DFT results

HSE06 predicts that BVO4 [I41/amd] has a calculated min. direct gap of 2.438 eV.
SOGGA11-X predicts that monoclinic ZrTeS4 [P2/m, no. 10] (+3.6% shear strain between [100] and [010]) has a calculated min. direct gap of 3.072 eV.
PBE0-1/3 gives orthorhombic MgBe4S2Se3 [Imm2, no. 44] a calculated min. direct gap of 4.793 eV.
LDA predicts that Sc5AgS8 [F-43m] has a calculated min. direct gap of 1.183 eV.
LDA gives monoclinic LaAlTe2 [Pm, no. 6] (-3.6% uniaxial strain along [001]) a calculated min. direct gap of 0.432 eV.
evGW@r2SCAN predicts that stibnite (Sb2S3) [Pnma] has a calculated min. direct gap of 1.822 eV. Measurements on it find a smallest direct gap of 1.72 eV (single crystal, direct, optical absorption).
DD-r2SCANH predicts that RbKH2 [R3m] has a calculated min. direct gap of 5.998 eV.
HSE06 gives Si7C [I-42m] a calculated min. direct gap of 0.982 eV.